First-principles data

compound & case & theory & remark & result \\
\hline
beta-silicon nitride & boron-hafnium pair (B$_{Si}$–Hf$_{Si}$), charge 0, C1 but nearly Cs symmetry, local vibrational mode: the 2nd highest of 3, in a phonon gap & r²SCAN & its lab check passed, but had no case like this; may lie within the host's longitudinal optical band & ν$_{harm}$ 773 1/cm; harmonic vibrational frequency with the defect's ¹¹B replaced by ¹⁰B 789 1/cm; harmonic vibrational frequency with one ¹⁴N atom 1.58 Å from the defect's B replaced by ¹⁵N 765 1/cm \\
AlF/W(110) & A = 1.14 nm² & rev-vdW-DF2 & not checked against measurements; lies above a mixture of thinner and denser layers in rev-vdW-DF2 & mean adsorption energy per adsorbate at 3.5 per nm² (negative values mean binding) -3.00 eV; mean adsorption energy per adsorbate at 5.3 per nm² (negative values mean binding) -2.96 eV \\
monolayer of MoS2, then modified (added O: 0.7 per nm²) & recoil ejection of SO from the surface, entire SO fragment knocked perpendicularly away from the surface, initially held by 3 S–Mo bonds with its S atom 1.47 Å lower than the highest atom, lateral cell area 1.40 nm², 0 K & PBEsol on r2SCAN geometries & not checked against measurements & neutral SO removal energy at frozen geometry 4.15 eV \\
bare Ir(111) & Cl atom (in Cl2Si; bonded to Si, and to Ir of the surface) of reacted SiHCl3 (split into Cl2Si (on Ir), H (on Ir) and Cl (on Ir)), coverage 0.98 per nm² & r2SCAN on r2SCAN+rVV10 geometries & other products may be lower & ground-state q$_{Bader}$(Cl) -0.66 e; atoms-in-molecules (AIM) charge on Cl with the core vacancy present and its charge counted -0.07 e; Bader electrons gained by the adsorbate upon core-hole creation (overestimates the charge transfer) 0.72 \\
gas-phase reaction Al(CH3CH(CH3)O)(CH3)2 + Si(O)(OSiH3)3 → Al(CH3C(CH3)O)(CH3)2 + Si(OH)(OSiH3)3 & second reactant: a molecular model of a non-bridging oxygen, which is an Si-O radical; surface modeled: silica & PBE0-D3(BJ)//ωB97X-D3(BJ) & not checked against measurements; the pair has a much lower bound form, so the molecule may stay on the site instead & heat of reaction ΔH at 298 K -127.1 kJ/mol \\
gas-phase dissociation VO(OMe)3⁻ → VO(OMe)2 + OCH3⁻ & - & ωB97M-V//ωB97X-D3(BJ) & not checked against measurements & dissociation energy D_0 3.56 eV \\
aqueous conversion of [Cu(C7H3NO4)(H2O)2] (square pyramidal, doublet, ligand bound by 2 carboxyl O and 1 ring N) to [Cu(C7H3NO4)(H2O)3] (octahedral, doublet, ligand bound by 2 carboxyl O and 1 ring N) & balanced by liquid water; ligand, in any protonation state: dipicolinate & ωB97M-V/SMD//B3LYP-D4 with no outer waters & not checked against measurements & Gibbs energy change under standard-state conditions at 25 °C 4.5 kJ/mol \\
first transition state in the aqueous cleavage of the Si-O bond of Si(OH)3-OHf(OH)3 (a cluster model of a silicate of Hf) by HF & 3 further explicit waters, etchant at 1 mol/L, associative path; at this point: Si-F forms & ωB97M-V/SMD//B3LYP-D4 & - & Si–O(leaving group) Wiberg bond index 0.77; partial charge on the central Si from IAO population analysis 1.88 e; IAO-derived partial atomic charge on the O being displaced -0.97 e; Si-F WBO (bond being formed) 0.27 \\